DFT results

| formula | theory | remark | result |
|---|---|---|---|
| ITZO glass (Sn:In:Zn = 68:18:14) | r2SCAN meta-GGA | a learned potential made the glass | DC dielectric constant 15.2 |
| silicon magnesium barium oxide glass (Mg/(Si+Mg+Ba) = 0.32, Ba/(Si+Mg+Ba) = 0.12) | r2SCAN meta-GGA | a learned potential made the glass | DC dielectric constant 7.33 |
| hafnium silicon oxide glass (Hf₀.₆₆Si₀.₃₄O₂) | r2SCAN meta-GGA | a learned potential made the glass | DC dielectric constant 12.0 |
| amorphous Si55Al45 oxide | r2SCAN meta-GGA | a learned potential made the glass | form. energy -2.976 eV atom⁻¹ |
| amorphous Si73Ca27 oxynitride with 17% N | r2SCAN with HSE06's shift | a learned potential made the glass | theoretical Tauc gap energy ET 5.78 eV; optical constant n at 633 nm 1.643 |
| amorphous Si69La12Ca10P9 oxide | r2SCAN+rVV10 | a learned potential made the glass | volumetric mass density 2.997 g/cm3; modulus of elasticity in tension 63.1 GPa; average cation coordination number 4.52; average distance between bonded atoms 1.875 Å; energy of formation from the elements -3.05 eV atom⁻¹ |
| tantalum zirconium yttrium scandium oxide glass (Zr/(Ta+Zr+Y+Sc) = 0.28, Y/(Ta+Zr+Y+Sc) = 0.2, Sc/(Ta+Zr+Y+Sc) = 0.16) | r2SCAN meta-GGA | a learned potential made the glass | DC dielectric constant 21.0 |
| Se-Te-Ge glass (33 at.% Te and 28 at.% Ge, balance Se) | r2SCAN meta-GGA | a learned potential made the glass | DC dielectric constant 14.1 |